Task: estimate the WC result for ordered Ba0.5Sr0.5NbO3 in Fm-3m.
Answer: density of states within about 0.2 eV of the Fermi energy 0.251 states/eV per atom